Computed values

Formula	Symmetry	Case	Method	Remark	Result
Cu₂O	Pn-3m	Na-on-Cu substitution complexed with a H interstitial defect, charge 0, C1 but nearly Cs symmetry, local vibrational mode: the highest of 3	r²SCAN	-	kinetic energy distribution (KED) fraction for the H atom in the defect 0.98; angle of the mode eigenvector to a ⟨100⟩ axis at the defect's hydrogen atom 16 deg
non-crystalline In–Ga–Zn oxide with [In]:[Ga]:[Zn] = 4:1:1	-	In atom (bonded to 5 O; 3.08 Å from the defect) at an O vacancy holding two H (charge 0; as two H on metals; the missing O was bonded to 3 In and 1 Ga; nearest metals In at 2.2 Å, In at 2.2 Å, In at 2.2 Å, Ga at 2.3 Å and In at 3.1 Å)	r²SCAN	not checked against measurements; a learned potential made the glass; with the core hole its sign may differ	initial-state In 1s binding energy relative to the average for indium in the defect-free film -0.07 eV; initial-state ΔBE(In 1s) vs. the same atom without the defect 0.14 eV
Al-doped antipolar orthorhombic Pbca ZrO₂ with 12.5% Al on the cation sites and 3.12% charge-compensating O vacancies on the O sites	-	stress-free, one quasi-random Zr28Al4O62 cell	r2SCAN+rVV10	not checked against measurements	shortest edge length of the pseudo-cubic unit cell 5.014 angstrom; pseudocubic lattice parameter b_pc, with a_pc ≤ b_pc ≤ c_pc 5.064 angstrom; longest pseudocubic axis 5.178 angstrom
SiO₂ on polar-face GaN	-	N atom (bonded to 1 H at 1.01 Å and 3 Ga at 1.96 to 1.97 Å; bonded to the added H; 3.7 Å into the GaN from the interface at the Ga face (0001) of GaN) at interstitial H (charge +1; 4.7 Å into the GaN from the interface at the Ga face (0001) of GaN) in a stack	r2SCAN ΔSCF on HSE06 geometries	atoms' shifts narrowly missed their lab check; one small model of the interface	N 1s core-level shift (CLS) from the mean binding energy inside the GaN in the absence of the defect 1.20 eV
a-HfO₂ on a-InGaZn₄O₇	-	mean line of the regular In atoms inside the amorphous InGaZn4O7 in a stack	PBEsol ΔSCF on HSE06 geometries	one small model of the interface	offset of the In 3d binding energy, referenced to the amorphous InGaZn₄O₇ VBM, from the vacuum-referenced value for InCl₃ vapor -10.10 eV
the gas-phase reaction WO2F2 + NH3 → WO2F(NH2) + HF	-	-	CCSD(T)//PBE0-D3(BJ)	not checked against measurements; the barrier from the reactants' complex may be much higher	one-step activation enthalpy at 298 K relative to the separated reactants 31.1 kJ/mol
hafnon (HfSiO₄)	-	P-on-O substitution	r²SCAN	-	QTAIM charge of the P atom with the defect in the +5 charge state 2.32 e; QTAIM charge of the P atom with the defect in the +3 charge state 0.87 e; QTAIM charge of the P atom with the defect in the +1 charge state -0.44 e; QTAIM charge of the P atom with the defect in the 0 charge state -1.13 e; QTAIM charge of the P atom with the defect in the -1 charge state -1.63 e
bare m-ZrO₂(001)	-	etch step HCl(g) → Cl (on 2 Zr) + H (on 1 O) (HCl splitting its H-Cl bond, starting over Zr and O), 1.07 nm² cell	RPBE//r2SCAN+rVV10	not checked against measurements; the surface is metastable, as it has a lower form	reaction energy ΔE_r (product relative to isolated reactants) -0.80 eV
a-Al₂O₃ with an OH site density of 7.2 sites/nm²	-	reaction SiH3Me → SiH2Me* + H* (SiH3Me = methylsilane), 1.11 nm² cell	optB88-vdW//r2SCAN+rVV10	r2SCAN+rVV10 missed its lab check on barriers; one patch of a glass that a learned potential made; the slab has a lower form	E_TS relative to the separated reactants 0.47 eV
gas-phase reaction CoCp2 + H2 → CoCpH + CpH	-	-	ωB97M-V//PBE0-D3(BJ)	not checked against measurements; a ground state's spin is unsure; the products need a change of spin; oxidative addition wasn't searched	one-step activation enthalpy at 298 K relative to the separated reactants 153.5 kJ/mol; ΔG‡ (298 K, 1 bar), one step, relative to separated reactants 185 kJ/mol; ΔG‡ (500 K, 1 bar), one step, relative to separated reactants 207 kJ/mol; ΔG‡ (700 K, 1 bar), one step, relative to separated reactants 231 kJ/mol
F/H-terminated AlN(10-10) (one F per surface Al, one H per surface N)	-	etch step *Al + *NH + HCl(g) + H2O(g) → *Al-Cl + *NH-H + H2O(g) (HCl splitting its H-Cl bond over Al and NH, with H2O as the proton's relay), 0.93 nm² cell	rev-vdW-DF2//r2SCAN+rVV10	not checked against measurements; a better way to the gas may need less	overall energy barrier (largest increase from any state to a subsequent one, including desorption) 2.62 eV
clean (111) surface of copper in comparison with amorphous SiO₂ bearing 4.1 OH per square nanometer	-	initial uptake of methoxo(methyl)bis(methylcyclopentadienyl)hafnium after the inhibitor 3-hexyne (100 Pa; a layer with a one-molecule gap in each cell wherever it stays), precursor at 10 Pa	transition-state theory on rev-vdW-DF2//r2SCAN+rVV10 (no better than guessing on published processes)	this method missed its lab check on sticking probabilities; first steps on ideal surfaces, not a film's selectivity; one patch of a glass that a learned potential made; the limits are for a further step that takes 1 s or no time; the reference surface relaxed to a lower form; the slab has a lower form; this approach missed its lab check on selectivity	log10 uptake-rate ratio, Cu(111) over SiO₂, at 150 °C (lower bound) -11.7; log10 uptake-rate ratio, Cu(111) over SiO₂, at 350 °C (lower bound) -8.3; upper bound of log_10(r_Cu(111)/r_SiO₂), r = uptake rate, at 150 °C -3.4; upper bound of log_10(r_Cu(111)/r_SiO₂), r = uptake rate, at 350 °C -2.7
gaseous tert-butylamine (tBuNH2)	-	C atom (bonded to 3 H and C; one of 3 alike), isolated molecule	RPBE ΔSCF on r2SCAN+rVV10 geometries	-	C 1s core-electron binding energy (CEBE) relative to vacuum after calibration to a single measured line 290.31 eV; XPS chemical shift of C 1s vs. C bonded to 4 H in CH₄(g) -0.54 eV
Mo₂N(001) slab (β phase, Mo/N termination) with MoO(HCl)(NH) adsorbed	-	-	rev-vdW-DF2	some starts fell apart, so it may be short-lived	total net Bader charge summed over the adsorbate atoms -0.82 e; adsorption-induced work function change at a coverage of one adsorbate per 1.08 nm² -0.46 eV; top harmonic vibrational frequency of the adsorbed species 3414 cm-1
zinc-blende Si₀.₅Ge₀.₅	F-43m	Cr-on-Si substitution, an ordered alloy, net spin 2 μB at charge 0 and 3 μB at charge -1	r²SCAN	may be a broken-symmetry spin state; this method missed its lab check	(0/-1) CTL above the VBM 0.58 eV; (0/-1) CTL below the CBM 0.20 eV
clean tungsten (110) surface	-	reaction Mo(NMe2)4 → Mo(NMe2)3* + NMe2* (Mo(NMe2)4 = tetrakis(dimethylamido)molybdenum) at a full inhibitor layer of acetylacetone (enol) (bound by Hacac → C5H7O2* + ½ H2; 2.7 per nm²), 1.48 nm² cell, gas at 10 Pa	transition-state theory on optB88-vdW//r2SCAN+rVV10	not checked against measurements; a structure isn't fully relaxed; from a constrained structure, not a true saddle; its electronic state is in doubt; the final products' energy is unknown; the inhibitors move aside, over an unknown barrier; with estimated vibrations	lg(r_net / s⁻¹) per site, competing pathways excluded, T = 150 °C -64.4; lg(r_net / s⁻¹) per site, competing pathways excluded, T = 250 °C -53.3; lg(r_net / s⁻¹) per site, competing pathways excluded, T = 350 °C -45.7
unimolecular decomposition of SeCl₂(g) to SeCl(g) and Cl(g)	-	-	CCSD(T)//ωB97X-D3(BJ)	not checked against measurements	ΔE_diss(0 K) 2.43 eV
H interstitial in amorphous In-Zn-O (In:Zn = 1:1)	-	-	r²SCAN	a learned potential made the glass; not checked against measurements; some of its traps are shallow in r2SCAN, and may ionise in a larger cell	standard deviation among sites of the energy of the hydroxyl form with two neighbouring trapped electrons minus that of the hydride form in the -1 charge state 0.52 eV
A-La₂O₃	-	Ti-on-La substitution	r2SCAN with HSE06 band edges	this method missed its lab check on levels	zero-phonon line (ZPL) for hole capture at q = 0 4.24 eV; relaxation energy for hole capture in charge state 0 1.25 eV; mean phonon energy of the q → q + 1 hole-capture transition with q = 0 67 meV; Huang–Rhys factor S (lower bound, hole capture, q = 0) 18.7; classical barrier ΔE_b for non-radiative hole capture in the 0 charge state 1.78 eV; emission bandwidth at room temperature for hole capture by a center of charge 0 0.74 eV
ZnGaInO₄	P2/m	Agᵢ migration, with its cations ordered, path: the lowest for long-range travel along one line, charge +1	r²SCAN	a rival form or path lies close; energies and stresses disagree on it; not checked against measurements	migration volume ΔV_m = ∂E_m/∂P -4.0 Å³
hydroxyl-covered β-Ga₂O₃(010) (terminal OH: 5.8/nm², bridging OH: 5.8/nm²) after an uptake of 1.5 HCl/nm²	-	reaction HCl(g) → HCl(surface, split or whole), 1.37 nm² cell	RPBE//r2SCAN+rVV10	not checked against measurements	ΔE_r averaged over coverage from 0 to this value -0.74 eV; mean differential reaction energy over the coverage step from 0.7 per nm² to this coverage -0.74 eV
RuAl(110) (clean surface)	-	surface Al atom (bonded to 6 Ru and 4 Al, and to Ta of the adsorbate; level with the adsorbate-free surface's top heavy atom) beside intact adsorbed TaF5, coverage 1.00 per nm²	r2SCAN ΔSCF on r2SCAN+rVV10 geometries	its lab check passed, but had no case like this; its calibration, in a metal, may not carry over	binding energy E_b of the aluminum 2p3/2 level with respect to the Fermi energy after calibration to one experimental line 71.80 eV
non-crystalline In–Ga–Zn oxide with [In]:[Ga]:[Zn] = 3:2:1	-	O atom (bonded to 2 In, 1 Ga and 1 Zn; 3.26 Å from the defect) at an O vacancy holding one H (charge +1; as H on metal; the missing O was bonded to 3 In and 1 Ga; nearest metals Ga at 2.1 Å, In at 2.2 Å, In at 2.3 Å, In at 2.6 Å and Zn at 3.6 Å)	r²SCAN	not checked against measurements; a learned potential made the glass; without the cell's charged background, about 0.2 eV higher per unit of positive charge; with the core hole its sign may differ	initial-state O 1s binding energy relative to the average for oxygen in the defect-free film 0.13 eV; initial-state ΔBE(O 1s) vs. the same atom without the defect -0.03 eV
AbbA AcB structure of the antiparallel (AP) bilayer with SnSe₂ above GaSe	-	sites lettered from the bottom, anions in capitals, strained to a common lattice	HSE06-D3(BJ) on r2SCAN+rVV10 geometries	not checked against measurements; sensitive to the layer spacing, which this method didn't relax	relative stacking energy (AbbA BaC set to zero) 112.89 meV per unit cell
bare Mo(110)	-	Cl atom (in BCl; bonded to B) of reacted BCl3 (split into BCl (on Mo) and 2 × Cl (on Mo)), coverage 0.89 per nm²	PBEsol ΔSCF on r2SCAN+rVV10 geometries	not checked against measurements; other products may be lower	ΔE_B(Cl 2p3/2) relative to B-bonded Cl in BCl₃ gas with the surface's pre-adsorption work function added -3.46 eV
gas-phase reaction Ru(C2H5)Cp(CO) + HOSiH2OSiH2OH → RuH(OSiH2OSiH2OH)(C2H5)Cp(CO)	-	second reactant: a molecular model of a pair of neighbouring silanols; surface modeled: silica	ωB97X-D3(BJ)	a species has a lower, rearranged form	Hirshfeld (stockholder) charge of ruthenium in the product 0.45 e
gaseous ZrF4(C2H4)	-	name: (ethylene)tetrafluorozirconium	binary-encounter-Bethe (BEB) theory on Hartree-Fock orbitals with an ωB97M-V threshold	not checked against measurements; Hartree-Fock's electronic state may differ from DFT's	⟨σ_ion v⟩ for Maxwellian electrons at kT_e = 2 eV 5.6e-17 m³/s; ⟨σ_ion v⟩ for Maxwellian electrons at kT_e = 3 eV 6.8e-16 m³/s; ⟨σ_ion v⟩ for Maxwellian electrons at kT_e = 5 eV 6.7e-15 m³/s; ⟨σ_ion v⟩ for Maxwellian electrons at kT_e = 10 eV 5e-14 m³/s
polar orthorhombic (Pca21) HfO2 with Y on 6.25% of the cation sites and compensating vacancies on 1.56% of the O sites	-	stress-free, one quasi-random Hf30Y2O63 cell, single domain, axis 1 the long one and 3 along the polarization as counted from fluorite	DFT-LDA	not checked against measurements	C44 90 GPa; C55 89 GPa; C66 127 GPa
HfO₂/SiO₂/Si₀.₇₅Ge₀.₂₅(001) (channel strained to Si)	-	mean line of the regular Si atoms inside the amorphous SiO2 on the channel's upper face in a stack	HSE06 ΔSCF	one small model of the interface; the alloy is an ordered stand-in; includes this model's interface dipole	Si 2p line position on the binding-energy scale (Si₀.₇₅Ge₀.₂₅ VBM at zero, calibrated to one measured line) 103.14 eV
ordered In₀.₁₂₅Al₀.₈₇₅N	Cm	Ti-on-Al substitution, an ordered alloy, on the 4b site with 4 N neighbours at a mean 1.90 Å	HSE	-	d_NN(Ti–N) at q = +1 1.90 angstrom; Ti dopant offset from the lattice site at q = +1 0.03 angstrom; d_NN(Ti–N) at q = 0 1.98 angstrom; Ti dopant offset from the lattice site at q = 0 0.08 angstrom
Be-doped polar orthorhombic Hf₀.₅Zr₀.₅O₂ (Pca2₁) with Be on 9.38% of cation sites and charge-compensating vacancies on 4.69% of O sites	-	stress-free, one quasi-random Zr15Hf14Be3O61 cell	GGA-PBEsol	not checked against measurements	bulk modulus (Voigt–Reuss–Hill average) 191 GPa; arithmetic mean of the Voigt and Reuss shear moduli 85 GPa
(001)-oriented ferroelectric BaTiO₃ film (P4mm) sandwiched between short-circuited TiC(001) electrodes	-	16 cation planes thick, ending in TiO2 below and BaO above, rock-salt TiC strained to fit the film, abrupt single-domain model	RPBE on r2SCAN+rVV10 geometries	not checked against measurements; the electrode is strained by up to 8.2%	energy asymmetry between the polar states, E(P_up) − E(P_down) 0.63 J/m²